Calculated properties

formula; space group; case; functional; ρλ at constant λ [×10⁻¹⁶ Ω m²]
niobium antimonide (Nb3Sb); Pm-3n, cubic; r2SCAN structure; PBEsol; 31.2